DFT results

We ran r²SCAN+rVV10 on MgHgIn4Se8 in P-4 and found that its K_0 is 33 GPa.

When tetragonal GeAs2Se4 in P42/m is calculated with r²SCAN+rVV10, the K_0 is 16 GPa.